| formula | space group | functional | calculated electronic band gap [eV] |
|---|---|---|---|
| Y2ZnGa2O7 | P6_3mc, no. 186 | DFT-r2SCAN | 3.00 |